Simulation summary

r2SCAN on r2SCAN+rVV10 geometries predicts that a free-standing (111) slab of polar orthorhombic (Pca21) HfO$_2$ with 5 cation layers (polar axis c, with 1 × (O replaced by 2 Cl) on each face per 45 Å² cell) (remark: not checked against measurements; it may have no barrier to the lower form; only metastable) has a vacuum level of the positively polarized surface relative to the negatively polarized surface of -2.05 eV.
r2SCAN on r2SCAN+rVV10 geometries predicts that a free-standing (111) slab of polar orthorhombic (Pca21) ZrO$_2$ with 10 cation layers (polar axis c, bare) (remark: not checked against measurements; it may have no barrier to the lower form; only metastable) has a vacuum level of the positively polarized surface relative to the negatively polarized surface of -3.30 eV.
LDA on r2SCAN+rVV10 geometries gives a free-standing (011) slab of polar orthorhombic (Pca21) Hf$_{0.5}$Zr$_{0.5}$O$_2$ with 8 cation layers (polar axis c, Hf and Zr in alternate planes, 1×2 cell, with 3 × (OH⁻ added on the positive face and H⁺ added on the negative face) per 75 Å² cell) (remark: not checked against measurements; it may have no barrier to the lower form; sensitive to the arrangement of H; only metastable) a vacuum level of the positively polarized surface relative to the negatively polarized surface of -0.22 eV.